First-principles data

cubic boron arsenide (BAs) (F$\bar{4}$3m), in compression along [100], other stresses relaxed by DFT-r2SCAN => shortest interatomic distance d(B–As) at the highest stress for pairs that were neighbours before straining 2.06 Å, longest B-As distance at maximum stress among pairs that are neighbours in the undeformed lattice 2.06 Å